cubic O3Y2 (Ia-3), H interstitial, charge 0, spin 1/2, about C3 symmetry, nucleus: Y with 6 O at 2.27 to 2.29 Å, 4.38 Å from the atom with the most spin, mean of 3 alike; hybrid DFT (HSE06) (remark: this charge is never the stable one; the isotropic part lacks core polarization); yttrium-89 principal hyperfine coupling closest to zero: -2.35 MHz; yttrium-89 principal hyperfine coupling of intermediate magnitude: -2.37 MHz; ⁸⁹Y hyperfine A-tensor eigenvalue of largest magnitude: -3.67 MHz